tetragonal P42/nmc phase of HfO<sub>2</sub> with 75% Zr on cation sites, the dopants filling neighbouring cation planes one after another, planes normal to the polar phase's c axis, relaxed lattice, Zr<sub>24</sub>Hf<sub>8</sub>O<sub>64</sub> simulation cell | r2SCAN+rVV10 | effective coordination number of Zr: 6.7 | mean bond length of Zr: 2.157 Å | effective coordination number of Hf: 6.5 | mean bond length of Hf: 2.137 Å | effective coordination number of O: 3.3 | mean bond length of O: 2.152 Å
Pca2₁ ZrO<sub>2</sub>:N (3.12% anion-site substitution, 1.56% of O sites vacant for charge compensation), +2% biaxially strained (111) film, modeled with a cell of Zr<sub>32</sub>O<sub>61</sub>N<sub>2</sub> | r2SCAN+rVV10 | effective coordination number of Zr: 6.5 | mean bond length of Zr: 2.155 Å | effective coordination number of O: 3.3 | mean bond length of O: 2.155 Å | effective coordination number of N: 3.7 | mean bond length of N: 2.151 Å
tetragonal (P42/nmc) ZrO2 with N on 3.12% of the anion sites and compensating vacancies on 1.56% of the O sites, stress-free, Zr32O61N2 cell | r2SCAN+rVV10 | effective coordination number of Zr: 6.7 | mean bond length of Zr: 2.160 Å | effective coordination number of O: 3.4 | mean bond length of O: 2.159 Å | effective coordination number of N: 3.8 | mean bond length of N: 2.165 Å
oxygen-deficient ferroelectric o-phase ZrO<sub>2</sub> (Pca2_1), uncompensated, O-site vacancy fraction 1.56%, 0% biaxially strained (001) film, modeled with a cell of Zr<sub>32</sub>O<sub>63</sub> | r2SCAN+rVV10 | effective coordination number of Zr: 6.6 | mean bond length of Zr: 2.145 Å | effective coordination number of O: 3.4 | mean bond length of O: 2.144 Å
polar o-phase of ZrO<sub>2</sub> (Pca2₁), +3% biaxial strain in the (001) plane of the film | r2SCAN+rVV10 | effective coordination number of Zr: 6.4 | mean bond length of Zr: 2.158 Å | effective coordination number of O: 3.3 | mean bond length of O: 2.159 Å
perovskite SrZrO3, (111) film at +2% biaxial strain, space group P21/c | r2SCAN+rVV10 (remark: not checked against measurements) | effective coordination number of Zr: 6 | largest displacement of Zr from its ideal site: 0.00 Å | largest displacement of O from its ideal site: 0.44 Å
polar orthorhombic (Pca21) ZrO2 with Se on 6.25% of the anion sites, relaxed lattice, Zr<sub>32</sub>O<sub>60</sub>Se<sub>4</sub> simulation cell | r2SCAN+rVV10 | effective coordination number of Zr: 6.3 | mean bond length of Zr: 2.156 Å | effective coordination number of O: 3.3 | mean bond length of O: 2.152 Å | effective coordination number of Se: 4.4 | mean bond length of Se: 2.684 Å
HfO<sub>2</sub> (Pbcn, SG 60) with zirconium at 25% of cation sites, 0 GPa, Hf<sub>24</sub>Zr<sub>8</sub>O<sub>64</sub> quasirandom supercell, single configuration | r2SCAN+rVV10 | effective coordination number of Zr: 5.8 | mean bond length of Zr: 2.094 Å | effective coordination number of Hf: 5.9 | mean bond length of Hf: 2.082 Å | effective coordination number of O: 2.9 | mean bond length of O: 2.085 Å
perovskite-phase CaZrO<sub>3</sub>, Pnma phase, (110) film biaxially strained by -2% | r2SCAN+rVV10 (remark: not checked against measurements) | effective coordination number of Zr: 6 | largest displacement of Zr from its ideal site: 0.00 Å | largest displacement of O from its ideal site: 0.68 Å
non-polar orthorhombic (Pbcn) HfO2 with Zr on 50% of the cation sites, with the dopants filling adjacent cation planes in turn, normal to the polar phase's b axis, relaxed lattice, Hf<sub>16</sub>Zr<sub>16</sub>O<sub>64</sub> simulation cell | r2SCAN+rVV10 | effective coordination number of Zr: 5.8 | mean bond length of Zr: 2.098 Å | effective coordination number of Hf: 5.8 | mean bond length of Hf: 2.080 Å | effective coordination number of O: 2.9 | mean bond length of O: 2.088 Å
RP-phase Ba<sub>3</sub>Zr<sub>2</sub>O<sub>7</sub>, I4/mmm phase, no external stress | r2SCAN+rVV10 (remark: not checked against measurements; functionals give different space groups) | effective coordination number of Zr: 6 | largest displacement of Zr from its ideal site: 0.04 Å | largest displacement of O from its ideal site: 0.05 Å
oxygen-deficient ferroelectric o-phase ZrO<sub>2</sub> (Pca2_1), uncompensated, O-site vacancy fraction 3.12%, relaxed lattice, Zr<sub>32</sub>O<sub>62</sub> simulation cell | r2SCAN+rVV10 | effective coordination number of Zr: 6.5 | mean bond length of Zr: 2.144 Å | effective coordination number of O: 3.4 | mean bond length of O: 2.143 Å
superlattice built from repeated rutile TiO<sub>2</sub>/ZrO<sub>2</sub> (100) bilayers, P2 phase, 3/3 stacking of cation planes, no applied stress | r2SCAN+rVV10 (remark: not checked against measurements) | effective coordination number of Zr: 6 | largest displacement of Zr from its ideal site: 0.17 Å | largest displacement of O from its ideal site: 0.21 Å
RP-phase Sr<sub>3</sub>Zr<sub>2</sub>O<sub>7</sub>, stress-free, space group Cmc21 | r2SCAN+rVV10 (remark: not checked against measurements) | effective coordination number of Zr: 6 | largest displacement of Zr from its ideal site: 0.07 Å | largest displacement of O from its ideal site: 0.46 Å
Ruddlesden-Popper Sr2ZrO4, (001) film at -2% biaxial strain, space group Pbca | r2SCAN+rVV10 (remark: not checked against measurements) | effective coordination number of Zr: 6 | largest displacement of Zr from its ideal site: 0.00 Å | largest displacement of O from its ideal site: 0.43 Å
O-deficient monoclinic ZrO<sub>2</sub> (P21/c) with 3.12% of O sites vacant and uncompensated, lattice-matched to the (001) plane of the polar phase at -2% biaxial strain, in its own lowest-energy orientation, Zr<sub>32</sub>O<sub>62</sub> supercell | r2SCAN+rVV10 | effective coordination number of Zr: 6.5 | mean bond length of Zr: 2.123 Å | effective coordination number of O: 3.4 | mean bond length of O: 2.122 Å